## rock-salt HfN (space group Fm-3m, cubic)
MS2 results
longitudinal elastic wave velocity: 6.06 km/s
transverse sound velocity vt: 3.42 km/s
TD: 494 K
experiment: Debye temperature = 291 K (NaCl type, 298 K, diffraction, X-ray Debye-Waller factors)

## rutile MnF2 (space group P4_2/mnm, tetragonal)
optB86b-vdW results
longitudinal elastic wave velocity: 5.69 km/s
transverse sound velocity vt: 2.61 km/s
TD: 360 K
experiment: longitudinal speed of sound = 5.738 km/s (rutile, 298 K, isotropic Hill average from single-crystal elastic constants, resonance), transverse speed of sound = 2.764 km/s (rutile, 293 K, Hill average of single-crystal constants, pulse ultrasonic), Debye temperature = 397.5 K (rutile, 298 K, from elastic constants, from Hill average sound velocities at room temperature, ultrasonic pulse)

## zinc-blende AlAs (space group F-43m, cubic)
MS2 results
longitudinal elastic wave velocity: 6.08 km/s
transverse sound velocity vt: 3.49 km/s
TD: 404 K
experiment: longitudinal speed of sound = 5.7 km/s (approximate, derived from GaAs/AlAs superlattice line frequencies with elastic model, along growth axis, Raman folded acoustic phonons), Debye temperature = 417 K (sphalerite)

## corundum-type Ti2O3 (space group R-3c)
rev-vdW-DF2 results
longitudinal elastic wave velocity: 8.61 km/s
transverse sound velocity vt: 4.38 km/s
TD: 671 K
experiment: longitudinal speed of sound = 8.535 km/s (α-Al2O3 type, 296 K, Hill average of single-crystal constants, ultrasonic pulse), transverse speed of sound = 4.543 km/s (α-Al2O3 type, 296 K, Hill average of single-crystal constants, ultrasonic pulse), Debye temperature = 689.6 K (α-Al2O3 type (trigonal), single crystal, 300 K, from elastic constants, from Hill average moduli, ultrasonic pulse)

## diamond cubic Si (space group Fd-3m, cubic)
rev-vdW-DF2 results
longitudinal elastic wave velocity: 8.69 km/s
transverse sound velocity vt: 5.22 km/s
TD: 627 K
experiment: longitudinal speed of sound = 8.43 km/s (approximate), transverse speed of sound = 5.34 km/s, Debye temperature = 645 K (cubic, single crystal)

## neodymium nickel boride Nd3Ni13B2 (space group P6/mmm, hexagonal)
PBE+D3 results
longitudinal elastic wave velocity: 5.50 km/s
transverse sound velocity vt: 2.99 km/s
TD: 423 K
experiment: Debye temperature = 285.9 K (from data over 0.3-300 K)

## B6P (space group R-3m, rhombohedral)
r2SCAN+D4 results
longitudinal elastic wave velocity: 13.6 km/s
transverse sound velocity vt: 8.84 km/s
TD: 1405 K
experiment: Debye temperature = 1160 K (boron carbide type, from elastic constants, sound velocities)

## Ag (space group Fm-3m, cubic)
optB86b-vdW results
longitudinal elastic wave velocity: 3.78 km/s
transverse sound velocity vt: 1.74 km/s
TD: 222 K
experiment: longitudinal speed of sound = 3640 m/s (fcc, 293 K), transverse speed of sound = 1690 m/s, or 1.69 km/s (fcc), Debye temperature = 215 K (representative value)